DFT results

an O vacancy near the interface of SiO2 on Si(001) (model 2), 1.4 Å into the Si from interface 1, total charge 0, reaction: Si-Si + HF → Si-F + H-Si | HISS (remark: one path at one site in one model; may include a change elsewhere in the stack; not checked against measurements) | forward reaction barrier: 1.76 eV | reverse activation energy: 2.17 eV | energy change of the reaction (products minus reactants): -0.41 eV
a Si dangling bond (backed by three Si) near the interface of HfO2/SiO2 on Si(001) (model 2), 0.6 Å into the Si from interface 1, the upper (001) face of Si against SiO2, total charge 0, reaction: Si• + H2 → Si-H + H | r²SCAN+rVV10 (remark: one path at one site in one model; the same calculation in HSE06 missed its lab check) | forward reaction barrier: 1.16 eV